Calculated properties

InHf4N3 [P63/mmc]
functional: r2SCAN
r.m.s. velocity on the Fermi surface: 4.43 10⁵ m/s

Ni5Be2H2 [No. 139]
functional: r2SCAN
bulk resistivity at room temperature: 6 μΩ cm

YPd2Si2 [No. 139]
functional: r2SCAN
density ρ: 6.98 g/cm^3
density of states at the Fermi energy: 0.43 per eV per atom

Rb2SeCl4 [No. 123]
functional: r2SCAN+rVV10
DOS effective mass of electrons m_de: 1.75 mₑ
minimum directional electron effective mass: 0.58 mₑ
effective electron mass m_n* in the direction of largest mass: 4.63 mₑ
energy of the next band above the CBM at the same k-point, relative to the CBM: 0.91 eV
hole DOS mass: 6.06 mₑ
smallest principal effective mass of holes: 0.95 mₑ

B2 LiHg
functional: r2SCAN+rVV10
calculated bandgap energy: 0.0 eV

Ho4O5Cl2 [No. 166]
functional: r2SCAN+D4
formation energy: -3.7 eV per atom

Ca5(BO3)3F [No. 8]
functional: HSE06
calculated minimum direct energy gap: 6.04 eV

LaMoN3 [R3c]
functional: r2SCAN
density ρ: 7.00 g/cm^3
signed distance to the hull of all other phases (positive above): -7 meV/atom
cohesive energy of the solid: 5.88 eV per atom

AlOI [No. 29]
functional: HSE06
calculated bandgap energy: 2.8 eV

MoTeO5 [No. 5]
functional: at 0 K, r2SCAN+rVV10
maximum clamped Pockels coefficient r^S: 19.39 pm/V
highest clamped EO figure of merit n³r: 255.6 pm/V
maximum clamped electro-optic figure of merit n³r/ε (ε along the field): 8.96 pm/V

SrAlSi3 [No. 107]
functional: r2SCAN, from the optical spectrum
free-carrier plasma frequency ω_p: 6.60 eV

CsYO2 [No. 194]
functional: r2SCAN, of the electrons alone, at long wavelengths
real part of the refractive index: 1.954
linear birefringence: 0.043

ReO2F [P4/mmm]
functional: r2SCAN+rVV10
density ρ: 7.05 g/cm^3
signed distance to the hull of all other phases (positive above): 100 meV/atom
cohesive energy of the solid: 5.48 eV per atom
density of states at the Fermi energy: 0.29 per eV per atom

Rb4CdSbCl3 [No. 31]
functional: HSE06
net magnetization: 0.0 μB/atom

Ca4Rh6InP6 [No. 229]
functional: PBEsol
formation energy: -1.0 eV per atom

Ga(NH2)F2 [No. 38]
functional: HSE06+D3
formation energy: -1.5 eV per atom